1. Mo at the Σ7 (321)[-111] symmetric tilt grain boundary in fcc Ir, one solute atom per 0.83 nm²: DFT (r2SCAN) (remark: not checked against measurements) free-surface segregation energy from a substitutional site in bulk Ir (negative if bound) (solute at its most stable site on either fracture surface) -0.25 eV